compound, symmetry, functional, enthalpy of formation [eV atom⁻¹]
B₅P₂AsBiSb, P1, DFT (r2SCAN), 0.08